Computed values

According to r2SCAN, a Ga atom (bonded to 5 O; 3.56 Å from the defect) at interstitial H (charge +1; as a hydroxyl; nearest metals Ga at 2.3 Å, Ga at 2.8 Å, Ga at 2.9 Å, Zn at 2.9 Å and Ga at 3.1 Å) in amorphous ternary oxide containing gallium and zinc in a mole ratio of 5 to 1 (remark: such values missed their lab check; a learned potential made the glass) has a C_Q(⁷¹Ga) of 24.8 MHz and a ηQ of 0.16. According to LAK on r2SCAN geometries, a Ga atom (neighbours O at 1.82, 1.86 and 1.88 Å; H at 1.61 Å; nearest metal Ga at 3.14 Å; 1.61 Å from the defect) at an O vacancy holding one H (charge +1; as H on metal; the missing O was bonded to 2 In and 1 Ga; nearest metals Ga at 1.9 Å, In at 2.3 Å, In at 2.6 Å, In at 3.2 Å and In at 3.4 Å) in amorphous ternary oxide containing indium and gallium in a mole ratio of 2 to 1 (remark: such values missed their lab check; a learned potential made the glass) has a C_Q(⁷¹Ga) of -15.0 MHz and a ηQ of 0.82. According to r2SCAN, a Ga atom (bonded to 4 O at 1.80 to 1.87 Å) (the lower in coupling of 2 such) in amorphous oxide with a metal composition of In:Ga:Zn = 1:4:1 (undefected host, quenched structure no. 6) (remark: such values missed their lab check; a learned potential made the glass; the sign means little, as η is near 1) has a C_Q(⁷¹Ga) of 15.9 MHz and a ηQ of 0.93. According to LAK on r2SCAN geometries, a Ga atom (bonded to 4 O; 2.74 Å from the defect) at interstitial H (charge +1; as a hydroxyl; nearest metals Ga at 2.4 Å, Zn at 2.6 Å, Ga at 2.7 Å, Zn at 2.9 Å and Ga at 3.1 Å) in amorphous Ga-Zn oxide (Ga:Zn = 1:1) (remark: such values missed their lab check; a learned potential made the glass) has a C_Q(⁷¹Ga) of 15.6 MHz.